DFT results

Task: estimate the rev-vdW-DF2 result for CH* on O-precovered Mo(110), 6.2 O nm⁻² (supercell area of 1.12 nm²).
Answer: smallest bond length between C of the adsorbate and Mo of the surface 2.07 Å and C-H bond length of the adsorbed species 1.10 Å